{"compound": "NO/Si(111):Cl, with each top-layer Si bonded to a single Cl", "system": "coverage 0.87 per nm², intact", "method": "r2SCAN+rVV10", "remark": "the gap nearly closes, so it's sensitive to the cell and method; at best metastable, as a reacted form is lower in r2SCAN+rVV10", "d_min(N_ads···Cl_surf), nonbonded [Å]": 3.29, "largest Δd(N-O) on adsorption [Å]": 0.000}
{"compound": "SiH3(NMe2) adsorbed on Ge(111), with one Cl on each top Ge atom", "system": "coverage 0.80 per nm², intact", "method": "r2SCAN+rVV10", "d_min(N_ads···Cl_surf), nonbonded [Å]": 2.89, "largest Δd(Si-H) on adsorption [Å]": -0.012}